DFT results

| Formula | Symmetry | System | Functional | Remark | Result |
|---|---|---|---|---|---|
| ordered Ge0.25Si0.75O2 | #5 | - | PBE0@PBE | - | calculated widest gap near the Fermi level 7.711 eV; calculated gap between filled and empty levels 7.711 eV |
| MgZn2Cd3O6 | P3m1 | - | MACE-MPA-0 (machine-learned potential) | - | shear modulus (Hill average) 27.77 GPa; Young's modulus (Hill average) 76.31 GPa; elastic constant C11 134.8 GPa; elastic constant C12 76.77 GPa; elastic constant C13 78.80 GPa; elastic constant C33 180.4 GPa |
| Si4GeC3 | P-43m | Al substituting for Si, 1 in 16 | PBEsol | - | lattice constant a 4.663 Å; mean distance from the doped site to its 4 nearest neighbours 2.130 Å; change in volume per atom 0.543 % |
| GaLaBaO4 | #19 | - | MACE-MPA-0 (machine-learned potential) | - | energy of formation -2.87 eV per atom |
| ordered InP0.5As0.5 | #166 | - | PBEsol | - | energy of formation -0.05 eV per atom |
| GaIn5Te2Se4 | #8 | - | PBE+D3(BJ) | - | lattice constant a 16.93 Å; lattice constant b 4.089 Å; lattice constant c 12.62 Å; density 5.544 g/cm³; mean distance to the nearest neighbour 2.665 Å; β of the conventional cell 123.6 ° |
| TaCuS2 | P63mc | V substituting for Ta, 1 in 8 | PBE | - | density of states within about 0.4 eV of the Fermi level 0.074 states/eV per atom |
| (010) AlGa2PAs2 surface | #8 | thickness t = 7.9 Å | PBEsol+D3(BJ) | - | electron affinity 4.16 eV |
| SnSSe | #156 | two-dimensional crystal, N = 2 layers | PBE0@PBE | - | ionization potential 7.10 eV |
| Na6GeSe | #187 | point defect V_Na^× (3-fold site), 24 atoms/cell | PBEsol | - | mean outward shift of the defect site's first shell of neighbours -0.100 Å; largest shift of a host atom 0.715 Å |
| LaLu | #187 | - | r2SCAN | - | density of states within about 0.2 eV of the Fermi level 1.727 states/eV per atom; mean Fermi velocity 2.787 10⁵ m/s |
| (11-20) ordered In0.5Ga0.5P0.5As0.5 surface | #160 | thickness t = 12.4 Å | r²SCAN+D3(BJ) | - | calculated smallest direct gap 1.468 eV |
| InGa3Al2As6 | Pm | - | revPBE+D3(BJ) | doubtful: it includes the strain energy of another functional's geometry | energy of mixing from In2AlAs3 and Ga2AlAs3 in the Pm structure 9.799 meV/atom |
| ordered Si0.625Ge0.375 | #1 | point defect V_Si^× (site 2 of 5), 32 atoms/cell | vdW-DF-cx | - | calculated gap between filled and empty levels 0.000 eV |
| BiSbSe3 | - | sheet | LDA | - | ionization potential 5.89 eV |
| (001) ReSTe surface | #216 | thickness t = 15.3 Å | RPBE | - | calculated band gap 0.00 eV |